First-principles data

With PBE0@PBE, we obtain for monoclinic barium carbonate (space group C2/m, monoclinic) a calculated largest Eg near the Fermi energy of 6.917 eV and a calculated energy separation between the highest filled and lowest empty states of 6.917 eV.

With HSE06@PBE, we obtain for the point defect Se_Cl in α-beryllium chloride (5% Se substitution) a calculated largest Eg near the Fermi energy of 4.330 eV, a calculated energy separation between the highest filled and lowest empty states of 2.292 eV, a net spin magnetization integrated over the cell of 1 μ_B and a maximum local spin moment of 0.370 μ_B.